Computed values

crystal, functional, remark, result
isolated Mo adatom on 2 ML of pseudomorphic Zn on Cu(100), RPBE, "not checked against measurements; a lower site may have been missed; the adatom is metastable, as it's lower once it enters or rearranges the surface; it may sink or react before it hops; the adatom is partly embedded, or the surface buckles under it; probably depends on the cell's size; functionals disagree on its spin; the added element's arrangement is assumed", lowest hopping diffusion barrier 0.345 eV; hopping diffusion barrier E_hop along the next-easiest direction after the easiest 0.345 eV; exchange-mechanism migration barrier of the adatom at the surface 0.009 eV
"Ta/MgO(100) (single adatom, bare surface)", r2SCAN+rVV10, this method missed its lab check on barriers; assumes that the spin changes freely along the path; functionals disagree on its spin, lowest hopping diffusion barrier 0.550 eV